According to PBE, SnGe2Te3 (P1, no. 1) (P1 ordering, 50% unlike pairs) has a theoretical band gap of 0.45 eV. At the PBEsol level, MnFeNi2 (Pmmm, no. 47) (biaxially strained by +2% in the (001) plane) shows an a-axis length of 2.532 angstrom, a cell parameter along the b axis of 3.613 angstrom, a c of 4.907 angstrom, a crystallographic density Dx of 8.438 g/cm³, an average nearest-neighbor distance of 2.440 angstrom and a shortest Mn–neighbor distance in the first coordination shell of 2.453 angstrom. At the revPBE+D3(BJ) level, Li3Au (Fm-3m, no. 225) shows an elastic stiffness c44 of 35.27 GPa and a νH of 0.368. At the rSCAN level, NaSb (P4/mmm, no. 123) (remark: doubtful) shows a near-Fermi-level density of states (DOS, window half-width ≈ 0.2 eV) of 0.310 states/eV per atom.